The reaction RuO4 → RuO4* (in which the surface's Si-N bond parts) at a full inhibitor layer of acetic acid (bound by AcOH + NH2* → C2H3O2* + NH3; 4.3 per nm²) on amorphous Si3N4 with 4.3 NH2 and 4.3 NH per nm² (1.16 nm² cell, gas at 10 Pa) was studied in transition-state theory on r2SCAN+rVV10 (remark: not checked against measurements; from a constrained structure, not a true saddle; its edge-sharing tetrahedra may be unusually reactive; its electronic state is in doubt; one patch of a glass that a learned potential made; the final products' energy is unknown; the slab has a lower form; with estimated vibrations), where its log10 of the net rate per site in s⁻¹, ignoring competing reactions (150 °C) equals -41.8, its log10 of the net rate per site in s⁻¹, ignoring competing reactions (250 °C) equals -33.6 and its log10 of the net rate per site in s⁻¹, ignoring competing reactions (350 °C) equals -28.1.
Within transition-state theory on rev-vdW-DF2//r2SCAN+rVV10, the reaction O-H* + Ru(tmm)(CO)3 → O-Ru(CO)3(tmm·H)* (Ru(tmm)(CO)3 = tricarbonyl(trimethylenemethane)ruthenium) at a full inhibitor layer of bis(dimethylamino)dimethylsilane (bound by SiMe2(NMe2)2 + H* → SiC4H12N* + C2H7N; 3.1 per nm²) on amorphous Ta2O5 with 4.7 OH per 100 Å² of surface (supercell area 1.27 nm², p_gas = 10 Pa) (remark: not checked against measurements; an upper limit; from a constrained structure, not a true saddle; one patch of a glass that a learned potential made; the final products' energy is unknown; the slab has a lower form; the true top may be higher; with estimated vibrations) is found to have a log10 of the net rate per site in s⁻¹, ignoring competing reactions (150 °C) of -28.8, a log10 of the net rate per site in s⁻¹, ignoring competing reactions (250 °C) of -23.4 and a log10 of the net rate per site in s⁻¹, ignoring competing reactions (350 °C) of -19.7.
The reaction Hf(OtBu)4 → Hf(OtBu)3* + OtBu* (Hf(OtBu)4 = tetrakis(tert-butoxo)hafnium) at a full inhibitor layer of butanal (bound by butanal → C4H7O* + ½ H2; 3.8 per nm²) on bare Ru(0001) slab (supercell area 1.57 nm², p_gas = 10 Pa) was studied in transition-state theory on r2SCAN+rVV10 (remark: not checked against measurements; the inhibitors move aside, over an unknown barrier; the product can fall back, so it assumes a further step that takes 1 s; with estimated vibrations), where its log10 of the net rate per site in s⁻¹, ignoring competing reactions (150 °C) equals -28.5, its log10 of the net rate per site in s⁻¹, ignoring competing reactions (250 °C) equals -24.6 and its log10 of the net rate per site in s⁻¹, ignoring competing reactions (350 °C) equals -23.4.
Within transition-state theory on rev-vdW-DF2//r2SCAN+rVV10, the reaction O-H* + Hf(MeCp)2Me2 → O-Hf(MeCp)Me2* + MeCpH (Hf(MeCp)2Me2 = dimethylbis(methylcyclopentadienyl)hafnium) at a full inhibitor layer of bis(dimethylamino)dimethylsilane (bound by SiMe2(NMe2)2 + H* → SiC4H12N* + C2H7N; 1.7 per nm²), less one molecule per cell, on amorphous HfO2 with 6.7 OH per 100 Å² of surface (supercell area 1.19 nm², p_gas = 10 Pa) (remark: not checked against measurements; a surface atom is drawn up, over an unknown barrier; an unconfirmed saddle; one patch of a glass that a learned potential made; with estimated vibrations) is found to have a log10 of the net rate per site in s⁻¹, ignoring competing reactions (150 °C) of -16.4, a log10 of the net rate per site in s⁻¹, ignoring competing reactions (250 °C) of -13.8 and a log10 of the net rate per site in s⁻¹, ignoring competing reactions (350 °C) of -12.0.
Within transition-state theory on r2SCAN+rVV10, the reaction O-H* + GeH4 → O-GeH3* + H2 on amorphous SiO2 dried to 1.4 free OH per nm², with strained Si atoms exposed (supercell area 1.45 nm², p_gas = 10 Pa) (remark: this method missed its lab check on sticking probabilities; one patch of a glass that a learned potential made; the slab has a lower form; with estimated vibrations) is found to have a log10 of the net rate per site in s⁻¹, ignoring competing reactions (150 °C) of -17.8, a log10 of the net rate per site in s⁻¹, ignoring competing reactions (250 °C) of -14.2, a log10 of the net rate per site in s⁻¹, ignoring competing reactions (350 °C) of -11.7 and a log10 of the net rate per site in s⁻¹, ignoring competing reactions (450 °C) of -9.9.
Within transition-state theory on ωB97M-V//r2SCAN+rVV10, the reaction [C6H6N]* + Mo(NtBu)2(NMe2)2 → NMe2* + [C6H6N]Mo(NtBu)2(NMe2) (Mo(NtBu)2(NMe2)2 = bis(tert-butylimido)bis(dimethylamido)molybdenum) at a full inhibitor layer of aniline (bound by aniline + OH* → C6H6N* + H2O; 4.5 per nm²) on amorphous Al2O3 with 7.2 OH per 100 Å² of surface (supercell area 1.11 nm², p_gas = 10 Pa) (remark: not checked against measurements; a higher saddle may lie on the way; a surface atom is drawn up, over an unknown barrier; an inhibitor lifts off the surface, over an unknown barrier; crowded by its periodic images; from a constrained structure, not a true saddle; includes a rearrangement of the surface; one patch of a glass that a learned potential made; the slab has a lower form; the top may be a constrained point on the way into the layer; with estimated vibrations) is found to have a log10 of the net rate per site in s⁻¹, ignoring competing reactions (150 °C) of -41.6, a log10 of the net rate per site in s⁻¹, ignoring competing reactions (250 °C) of -33.2 and a log10 of the net rate per site in s⁻¹, ignoring competing reactions (350 °C) of -27.6.
Within transition-state theory on r2SCAN+rVV10, the reaction HfCl4 → HfCl3* + Cl* at a full inhibitor layer of butanethiol (bound by BuSH → C4H9* + S* + ½ H2; 2.7 per nm²), less one molecule per cell, on bare W(110) slab (supercell area 1.48 nm², p_gas = 10 Pa) (remark: not checked against measurements; an unconfirmed saddle; with estimated vibrations) is found to have a log10 of the net rate per site in s⁻¹, ignoring competing reactions (150 °C) of 4.1, a log10 of the net rate per site in s⁻¹, ignoring competing reactions (250 °C) of 4.0 and a log10 of the net rate per site in s⁻¹, ignoring competing reactions (350 °C) of 3.8.
Within transition-state theory on rev-vdW-DF2//r2SCAN+rVV10, the reaction HfCp(NMe2)3 → C11H22HfN3* + H* (by C-H scission; HfCp(NMe2)3 = (cyclopentadienyl)tris(dimethylamido)hafnium) at a full inhibitor layer of 2,2,6,6-tetramethyl-3,5-heptanedione (enol) (bound by Hthd → C11H19O2* + ½ H2; 1.3 per nm²) on bare Cu(111) (1.48 nm² cell, gas at 10 Pa) (remark: not checked against measurements; a product has no bond to the surface, and might desorb; assumes that the H is carried off; the inhibitors move aside, over an unknown barrier; with estimated vibrations) is found to have a log10 of the net rate per site in s⁻¹, ignoring competing reactions (150 °C) of -5.3, a log10 of the net rate per site in s⁻¹, ignoring competing reactions (250 °C) of -4.8 and a log10 of the net rate per site in s⁻¹, ignoring competing reactions (350 °C) of -4.5.
The reaction HfCp(NMe2)3 → Hf(NMe2)3* + C5H5* (HfCp(NMe2)3 = (cyclopentadienyl)tris(dimethylamido)hafnium) on bare Mo(110) slab (supercell area 1.12 nm², p_gas = 10 Pa) was studied in transition-state theory on r2SCAN+rVV10 (remark: this method missed its lab check on sticking probabilities; a higher saddle may lie on the way; crowded by its periodic images; the saddle covers only part of the step; with estimated vibrations), where its log10 of the net rate per site in s⁻¹, ignoring competing reactions (150 °C) equals 3.3, its log10 of the net rate per site in s⁻¹, ignoring competing reactions (250 °C) equals 4.0, its log10 of the net rate per site in s⁻¹, ignoring competing reactions (350 °C) equals 4.0 and its log10 of the net rate per site in s⁻¹, ignoring competing reactions (450 °C) equals 3.8.
The reaction HfCl4 → HfCl3* + Cl* at a full inhibitor layer of aniline (bound by aniline + OH* → C6H6N* + H2O; 3.6 per nm²), less one molecule per cell, on wurtzite-type CoO(0001) surface with a bridging OH coverage of 5.7 nm⁻² (model of the native oxide of Co) (supercell area 1.40 nm², p_gas = 10 Pa) was studied in transition-state theory on optB88-vdW//r2SCAN+rVV10 (remark: not checked against measurements; the product can fall back, so it assumes a further step that takes 1 s; this method nearly closes the oxide's gap; with estimated vibrations), where its log10 of the net rate per site in s⁻¹, ignoring competing reactions (150 °C) equals -0.3, its log10 of the net rate per site in s⁻¹, ignoring competing reactions (250 °C) equals 0.0 and its log10 of the net rate per site in s⁻¹, ignoring competing reactions (350 °C) equals 0.2.
Within transition-state theory on optB88-vdW//r2SCAN+rVV10, the reaction hexyne → C6H9* + H* (by C-H scission, on the surface's metal atoms; hexyne = 3-hexyne) on bare TiN(100) slab (supercell area 1.16 nm², p_gas = 10 Pa) (remark: r2SCAN+rVV10 missed its lab check on sticking probabilities; assumes that the H is carried off) is found to have a log10 of the net rate per site in s⁻¹, ignoring competing reactions (150 °C) of -1.9, a log10 of the net rate per site in s⁻¹, ignoring competing reactions (250 °C) of -1.6, a log10 of the net rate per site in s⁻¹, ignoring competing reactions (350 °C) of -1.4 and a log10 of the net rate per site in s⁻¹, ignoring competing reactions (450 °C) of -1.2.
The reaction Mo(cht)(CO)3 → Mo(cht)(CO)2* + CO (Mo(cht)(CO)3 = tricarbonyl(cycloheptatriene)molybdenum) on amorphous TiO2 with 4.1 OH per nm² (1.46 nm² cell, gas at 10 Pa) was studied in transition-state theory on HSE06-D3(BJ)//r2SCAN+rVV10 (remark: r2SCAN+rVV10 missed its lab check on sticking probabilities; one patch of a glass that a learned potential made; with estimated vibrations), where its log10 of the net rate per site in s⁻¹, ignoring competing reactions (150 °C) equals -8.4, its log10 of the net rate per site in s⁻¹, ignoring competing reactions (250 °C) equals -7.0, its log10 of the net rate per site in s⁻¹, ignoring competing reactions (350 °C) equals -6.2 and its log10 of the net rate per site in s⁻¹, ignoring competing reactions (450 °C) equals -5.5.
The reaction C6H11O* + H2O → C6H12O + OH* at a full inhibitor layer of 3-hexyne (bound by hexyne + H* → C6H11*; 2.8 per nm²) on Cu2O(100) with 5.6 bridging OH/nm² (model of native copper oxide) (supercell area 1.43 nm², p_gas = 10 Pa) was studied in transition-state theory on optB88-vdW//r2SCAN+rVV10 (remark: r2SCAN+rVV10 missed its lab check on layers' densities and losses; the adsorbed and transition states count from slightly different forms of the surface; the reference surface relaxed to a lower form), where its log10 of the net rate per site in s⁻¹, ignoring competing reactions (150 °C) equals -4.6, its log10 of the net rate per site in s⁻¹, ignoring competing reactions (250 °C) equals -3.6, its log10 of the net rate per site in s⁻¹, ignoring competing reactions (350 °C) equals -3.0 and its log10 of the net rate per site in s⁻¹, ignoring competing reactions (450 °C) equals -2.5.
Within transition-state theory on rev-vdW-DF2//r2SCAN+rVV10, the reaction Mo(CO)6 → Mo(CO)5* + CO* on bare cubic TaN(100), distorted (supercell area 1.54 nm², p_gas = 10 Pa) (remark: this method missed its lab check on sticking probabilities; a structure isn't fully relaxed; its electronic state is in doubt; the ideal slab's distortion is peculiar to this cell; the product can fall back, so it assumes a further step that takes 1 s; the saddle may be that of another motion) is found to have a log10 of the net rate per site in s⁻¹, ignoring competing reactions (150 °C) of -4.5, a log10 of the net rate per site in s⁻¹, ignoring competing reactions (250 °C) of -3.5, a log10 of the net rate per site in s⁻¹, ignoring competing reactions (350 °C) of -2.7 and a log10 of the net rate per site in s⁻¹, ignoring competing reactions (450 °C) of -2.2.
Within transition-state theory on optB88-vdW//r2SCAN+rVV10, the reaction [C4H7O]* + Ru(tmm)(CO)3 → [C4H7O]Ru(tmm)(CO)2* + CO (Ru(tmm)(CO)3 = tricarbonyl(trimethylenemethane)ruthenium) at a full inhibitor layer of butanal (bound by butanal → C4H7O* + H*; 3.8 per nm²) on bare C54 TiSi2(001) surface (supercell area 1.57 nm², p_gas = 10 Pa) (remark: not checked against measurements; from a constrained structure, not a true saddle; the constraint may raise the top; the slab has a lower form; with estimated vibrations) is found to have a log10 of the net rate per site in s⁻¹, ignoring competing reactions (150 °C) of -22.2, a log10 of the net rate per site in s⁻¹, ignoring competing reactions (250 °C) of -18.4 and a log10 of the net rate per site in s⁻¹, ignoring competing reactions (350 °C) of -15.8.
The reaction [C5H7O2]* + Hf(NMe2)4 → NMe2* + [C5H7O2]Hf(NMe2)3* (Hf(NMe2)4 = tetrakis(dimethylamido)hafnium) at a full inhibitor layer of acetylacetone (enol) (bound by Hacac + OH* → C5H7O2* + H2O; 3.0 per nm²) on hydroxylated m-ZrO2(-111) with 4.5 × 10¹⁴ bridging OH/cm² (supercell area 1.33 nm², p_gas = 10 Pa) was studied in transition-state theory on r2SCAN+rVV10 (remark: not checked against measurements; from a constrained structure, not a true saddle; the final products' energy is unknown; with estimated vibrations), where its log10 of the net rate per site in s⁻¹, ignoring competing reactions (150 °C) equals -47.9, its log10 of the net rate per site in s⁻¹, ignoring competing reactions (250 °C) equals -40.3 and its log10 of the net rate per site in s⁻¹, ignoring competing reactions (350 °C) equals -35.1.
Within transition-state theory on rev-vdW-DF2//r2SCAN+rVV10, the reaction Si-H* + SiH3Me → Si-SiH2Me* + H2 (SiH3Me = methylsilane) on Si(100)-(2×1), with one H on each dimer atom (1.18 nm² cell, gas at 10 Pa) (remark: this method missed its lab check on sticking probabilities; with estimated vibrations) is found to have a log10 of the net rate per site in s⁻¹, ignoring competing reactions (150 °C) of -22.2, a log10 of the net rate per site in s⁻¹, ignoring competing reactions (250 °C) of -17.7, a log10 of the net rate per site in s⁻¹, ignoring competing reactions (350 °C) of -14.5 and a log10 of the net rate per site in s⁻¹, ignoring competing reactions (450 °C) of -12.3.
The reaction N-H* + HfCp2Cl2 → N-Hf(C5H5)Cl2* + CpH (with that N pulled off the surface, so that the unit has no bond to the surface; HfCp2Cl2 = dichlorobis(cyclopentadienyl)hafnium) on AlN(0001) with three NH2 and one NH3 per four surface Al atoms (supercell area 1.00 nm², p_gas = 10 Pa) was studied in transition-state theory on rev-vdW-DF2//r2SCAN+rVV10 (remark: this method missed its lab check on sticking probabilities; a higher saddle may lie on the way; a lower path may exist; a product has no bond to the surface, and might desorb; the polar slab has an unscreened field; with estimated vibrations), where its log10 of the net rate per site in s⁻¹, ignoring competing reactions (150 °C) equals -26.8, its log10 of the net rate per site in s⁻¹, ignoring competing reactions (250 °C) equals -21.9, its log10 of the net rate per site in s⁻¹, ignoring competing reactions (350 °C) equals -18.6 and its log10 of the net rate per site in s⁻¹, ignoring competing reactions (450 °C) equals -16.2.